Compound & Space group & Method & Result \\
\hline
Fr2US4 & I4/mmm & r2SCAN+rVV10 & Vzz at the Fr nucleus 1.37 ×10²¹ V/m²; francium electric field gradient (EFG) asymmetry parameter 0.00 \\
LaAc5P6 & C2/m & r2SCAN+rVV10 & Vzz at the La nucleus -0.144 ×10²¹ V/m²; lanthanum electric field gradient (EFG) asymmetry parameter 0.65; La quadrupolar coupling constant CQ (absolute value) 0.715 MHz; highest nuclear quadrupole resonance frequency of lanthanum 0.147 MHz \\
NaAlMo2O8 & P-3m1 & r2SCAN & Vzz at the Na nucleus -1.29 ×10²¹ V/m²; sodium electric field gradient (EFG) asymmetry parameter 0.00; Na quadrupolar coupling constant CQ (absolute value) 3.25 MHz; highest nuclear quadrupole resonance frequency of sodium 1.62 MHz; Vzz at the Al nucleus -0.188 ×10²¹ V/m²; aluminum electric field gradient (EFG) asymmetry parameter 0.00 \\
NiRu3P2 & Pmc21 & r2SCAN & Vzz at the Ni nucleus -1.53 ×10²¹ V/m²; nickel electric field gradient (EFG) asymmetry parameter 0.91; Ni quadrupolar coupling constant CQ (absolute value) 6.01 MHz; highest nuclear quadrupole resonance frequency of nickel 3.39 MHz \\